DFT results

Task: estimate the PBE result for BiBr (C2/m).
Answer: net spin moment 0.00 μB/atom

Task: estimate the r2SCAN+D4 result for Hg₃N₂ (R3̄m).
Answer: net spin moment 0.00 μB/atom

Task: estimate the HSE06 result for NbTe₂IBr₅ (P1̄).
Answer: calculated band gap 0.50 eV

Q: What does r2SCAN give for CaFe₂B₆ (Immm)?
A: The calculated density is 4.49 g/cm3, the E_hull (compound itself excluded from the hull) is 43 meV per atom, the cohesive energy of the solid is 5.75 eV per atom and the total density of states (TDOS) at EF is 0.17 per eV per atom.